Simulation summary

| formula | space group | case | functional | remark | result | measured |
|---|---|---|---|---|---|---|
| Ca1 Mg1 Sn1 | Pnma | - | HSE | - | theoretical band gap 0.00 eV | - |
| C2 Ta1 Ti1 | R-3m | - | r2SCAN+rVV10 | - | E_form -0.93 eV/atom | - |
| F8 Th1 Ti1 | Pm | - | r2SCAN+rVV10 | - | shear modulus μ 21 GPa; Young's modulus 52 GPa | - |
| G-phase Mg6Ni16Si7 | - | - | r²SCAN | - | E_form -0.53 eV/atom | - |
| K1 Pt3 Si1 | P4mm | - | r²SCAN | - | ρ_calc 11.73 g/cc; cohesion energy 4.96 eV/atom; density of states at the Fermi energy 0.39 per eV per atom | - |
| Ba1 N2 | I4/mmm | - | r2SCAN+rVV10 | - | E_form -0.72 eV/atom | Ba1 N2 (C2/c): formation enthalpy = -41 kcal/mol, or -0.593 eV/atom (298 K) |
| Cl5 K2 Mn1 | I4mm | - | r2SCAN+U | - | E_form -1.76 eV/atom | - |
| Ga2 Pt1 Sc1 | Cmcm | - | r²SCAN | - | volume per atom 16.9 Å³/atom | - |
| Co1 Li2 O8 W2 | P-1 | - | a test of r2SCAN+U's magnetic order (no splitting calculated) | - | average altermagnetic splitting ⟨ΔE⟩ from HSE06 0.000 eV | - |
| Ag3 Li1 Mn2 O6 | C2/m | - | GGA-PBE | - | ρ_calc 6.35 g/cc; ΔE vs. competing phases -37 meV atom⁻¹; cohesion energy 4.21 eV/atom | - |
| η-carbide W3Ni3C | - | compare: mixture | RPBE against the same mixture | - | RPBE reaction energy for formation from the competing phases 66 meV atom⁻¹ | - |
| orthorhombic MgSiN2 | - | - | TASK | - | theoretical band gap 5.94 eV | band gap = 5.6 eV (X-ray emission and absorption) |
| Ce1 Tl1 | Cmcm | - | r²SCAN | - | E_form -0.38 eV/atom | - |
| Tl2Nb3Se6 | R32 | - | r²SCAN | - | net magnetization 0.00 Bohr magnetons per atom | - |
| Au1 Pr5 Pt3 | P63/mcm | compare: mixture | GGA-PBEsol | 4f levels left out | PBEsol equilibrium volume 25.18 Å³/atom; formation energy calculated with the PBEsol functional -0.738 eV/atom | - |
| Ca2 Mn1 O6 Ta1 | P21/c | - | GGA-PBE | - | net magnetization 0.00 Bohr magnetons per atom | - |
| Al3 Au2 Hf3 Pd1 | I-4m2 | - | r²SCAN | - | volume per atom 20.1 Å³/atom | - |
| Mn1 Nb1 P1 | Pnma | - | r²SCAN | - | ρ_calc 7.34 g/cc; ΔE vs. competing phases -68 meV atom⁻¹; cohesion energy 5.21 eV/atom; density of states at the Fermi energy 0.51 per eV per atom | - |
| Cs4MnSe4 | Ama2 | - | r2SCAN+rVV10 | - | ρ_calc 4.31 g/cc; ΔE vs. competing phases 95 meV atom⁻¹; cohesion energy 3.09 eV/atom | - |
| As1 Br1 Ca2 | R-3m | - | HSEsol | - | theoretical E_g (direct) 2.20 eV; ρ_calc 3.53 g/cc; ΔE vs. competing phases 11 meV atom⁻¹ | - |
| B2 Na1 Rh2 | C2/m | spin polarization neglected | r²SCAN | - | E_form -0.32 eV/atom | - |
| Li3Ni2SbO6 | C2/m | - | r2SCAN+U | - | net magnetization 0.00 Bohr magnetons per atom | - |
| PtSbI | F-43m | - | r2SCAN+rVV10 | - | shear modulus μ 12 GPa; Young's modulus 32 GPa | - |
| Ag5 Cs1 S2 Te1 | P4/mmm | - | r2SCAN+rVV10 | - | ρ_calc 6.98 g/cc; ΔE vs. competing phases -12 meV atom⁻¹; cohesion energy 3.19 eV/atom; density of states at the Fermi energy 0.04 per eV per atom | - |